Simulation summary

We ran r2SCAN on Pt3Ga5Ge (C2/c) and found that its calculated band gap E_g is 0.00 eV.
When sulvanite-type NbCu3Te4 is calculated with HSE06, the calculated band gap E_g is 1.58 eV.
When strontium gallium tantalate (P4/mbm) is calculated with HSE06, the calculated band gap E_g is 3.18 eV.
We ran r2SCAN on Mg2Na3SbS6 (C2/m) and found that its calculated band gap E_g is 1.43 eV.